Q: What does r2SCAN+U give for ZnNi<sub>2</sub>SbO<sub>6</sub> (R3, rhombohedral)?
A: The Ni–O nearest-neighbor distance is 1.97 Å, the Sb–O nearest-neighbor distance is 1.97 Å and the Zn–O nearest-neighbor distance is 2.00 Å.

Task: estimate the r2SCAN+rVV10 result for CsAgIn2Cl8 (R-3).
Answer: electron occupation of the 5p subshell per indium atom 1.4, electron occupation of the 3p subshell per chlorine atom 5.5 and occupied Cl 3p band center relative to the valence band maximum -2.28 eV

Task: estimate the r²SCAN result for La<sub>3</sub>Cu<sub>2</sub>In<sub>7</sub> (Cmmm, orthorhombic).
Answer: Bader volume averaged over La sites 24.8 Å3, Bader volume averaged over Cu sites 18.9 Å3 and Bader volume averaged over In sites 27.5 Å3

Q: What does r2SCAN+rVV10 give for C<sub>9</sub>H<sub>7</sub>ClF<sub>3</sub>NO<sub>4</sub>S (P-1, triclinic)?
A: The conduction-band density-of-states effective mass is 4.1 m0, the conduction band effective density of states N<sub>c</sub> at 300 K is 2.1e+20 per cm³, the energy of the next conduction band above the lowest one is 0.00 eV, the hole effective mass is 9.7 m0, the hole density-of-states effective mass is 7.6 m0 and the valence band effective density of states N<sub>v</sub> at 300 K is 5.2e+20 per cm³.